First-principles data

r2SCAN+rVV10 gives a freestanding (011)-oriented monoclinic ZrO2 (P21/c) thin film with a thickness of 7 cation layers (bare) (remark: not checked against measurements) a ⟨d_bond⟩ in cation layer 7 from the higher-E_vac face of 2.078 Å.